Simulation summary

Q: What does r2SCAN meta-GGA give for triclinic Ca4HfN4 (calcium hafnium nitride) (space group P-1, #2)?
A: The Eb (hydrogenic donor) is 38.5 meV, the hydrogenic donor radius is 13.6 Å and the ε_static (point-charge screening) is 13.7.

Q: What does HSE06 hybrid DFT give for monoclinic InAsTe3 (space group P21/m, #11)?
A: The calculated Eg is 0.33 eV.

Task: estimate the r2SCAN meta-GGA result for a (10-1)-oriented surface of monoclinic Ag2CoO5 (silver cobalt oxide) (space group C2/c, #15).
Answer: specific surface energy 0.30 J/m²

Task: estimate the r2SCAN meta-GGA result for the (110) surface of Cu5As2 (space group Ibam).
Answer: specific surface energy 0.73 J/m²

Task: estimate the HSE06 hybrid DFT result for triclinic ZnTaO3 (zinc tantalum oxide) (space group P-1, #2).
Answer: volume per atom 13.8 Å^3/atom

Task: estimate the r2SCAN meta-GGA result for a (11-22)-oriented surface of hexagonal Li-Pd compound LiPd (space group P-6m2, #187).
Answer: WF 3.64 eV

Q: What does r2SCAN meta-GGA give for C15b Laves phase CaMgNi4?
A: The E_surf for the lowest-energy termination of the most easily formed face is 0.67 J/m² and the work function of the most stable termination of the lowest-energy surface is 2.94 eV.

Task: estimate the HSE06 hybrid DFT result for orthorhombic Ag2GeSeS2 (space group Cmc21, #36).
Answer: calculated Eg 1.48 eV